Sc2Cu2Hf2AsS7 (P21/m) (middle pair) was studied in r²SCAN (remark: doubtful: the cell, or its vacuum, may be too small for this result), where its energy change ΔE on forming the pair from isolated defects equals -0.234 eV.
A Sr-for-Na substitution in tetragonal AgBaNaSe$_{4}$Sn (I$\bar{4}$) (on 1 of 4 sublattice sites) was studied in r²SCAN, where its substitution energy E$_{sub}$ equals -0.60 eV.
Within HSE06+D3, Te₂BiAsCl₂ (Cm) is found to have an average distance between As and its 6 nearest neighbours of 2.871 angstrom and an average distance between Bi and its 6 nearest neighbours of 2.935 angstrom.
tetragonal NpOSe (P4/nmm) was studied in SOGGA, where its net magnetic moment μ equals 1.00 μB per atom.
monoclinic platinum zinc silicide Pt$_{2}$ZnSi$_{2}$ (C2/m) was studied in GGA-PBEsol, where its lattice parameter along the a axis equals 5.441 angstrom, its b equals 6.825 angstrom, its lattice parameter c equals 4.508 angstrom, its mass per unit volume equals 10.70 g/cm³, its avg. NN distance r$_{NN}$ equals 2.450 angstrom and its conventional-cell β equals 108.4 °.
Within GGA-PBEsol, Sn substituting for Y in Y2Ru2O7 (Fd-3m) (1 in 8) (remark: doubtful: the cells may be in different spin or electronic states, so their differences needn't come from the stated change) is found to have a per-atom volume change ΔV/V$_{0}$ of -0.327 %.
tetragonal intermetallic MgTiPd (P4/nmm) was studied in GGA-PBEsol, where its mean density of states in a window of roughly ±0.4 eV centred on E$_{F}$ equals 0.607 states/eV per atom.
Within HSE, a thin (110)-oriented layer of intermetallic PdAuIn$_{2}$ (~12 Å thick, outermost In replaced by Sb) (remark: doubtful) is found to have a mean density of states in a window of roughly ±0.2 eV centred on E$_{F}$ of 0.226 states/eV per atom.
orthorhombic tantalum molybdenum silicide Ta$_{3}$MoSi$_{2}$ (Fmm2) was studied in r²SCAN, where its mean density of states in a window of roughly ±0.4 eV centred on E$_{F}$ equals 0.643 states/eV per atom.
Within HSEsol, Ti5MnIr6 (P2/m) (remark: not the ground state) is found to have a mean density of states in a window of roughly ±0.4 eV centred on E$_{F}$ of 0.397 states/eV per atom, a degree of spin polarisation around E$_{F}$ of -11.86 % and a maximum spin magnetic moment on a single atom of 4.259 μ_B.
Within HSE, orthorhombic intermetallic Hf$_{3}$Co (Cmcm) is found to have a mean density of states in a window of roughly ±0.4 eV centred on E$_{F}$ of 0.821 states/eV per atom.
Within GGA-PBEsol, tetragonal hafnium titanium bismuth antimonide Hf$_{2}$Ti$_{2}$BiSb (I4mm) is found to have a cell volume per atom of 20.2 A^3/atom.